formula; symmetry; system; method; remark; result
hexagonal Al1 C1 V2; P63/mmc, #194; Bi diffusion via vacancies, occupying the Al lattice site, associated with a missing Al atom; r2SCAN; "this method missed its lab check; may not be converged with the cell's size; diffusion in real samples may be far faster"; activation energy of diffusion with equilibrium vacancies (against bulk Al) 3.22 eV
orthorhombic Ir1 Si1; Pnma, #62; Au diffusion via vacancies, at an Ir lattice site with a paired Ir vacancy, cell axes ordered b < a < c, rich limits bounded by the pure elements or by spontaneously forming vacancies, no competing compounds included; r2SCAN; "this method missed its lab check; an upper bound; diffusion in real samples may be far faster"; "activation energy of diffusion with equilibrium vacancies (Ir-rich) 4.97 eV; activation energy of diffusion with equilibrium vacancies (Si-rich) 3.51 eV"
hexagonal C2 Si1 Ti3; P63/mmc, #194; Na diffusion via vacancies, occupying the Si lattice site, associated with a missing Si atom; PBEsol on r2SCAN geometries; "the same calculation in r2SCAN missed its lab check; diffusion in real samples may be far faster"; activation energy of diffusion with equilibrium vacancies (against bulk Si) 3.45 eV
W2C; P-31m; Cr migration by the vacancy mechanism, on W's site, paired with a vacancy of W, rich limits set by the pure elements or spontaneous vacancies, ignoring other compounds; RPBE on r2SCAN geometries; "the same calculation in r2SCAN missed its lab check; diffusion in real samples may be far faster"; "activation energy of diffusion with equilibrium vacancies (W-rich) 3.75 eV; activation energy of diffusion with equilibrium vacancies (C-rich) 3.70 eV"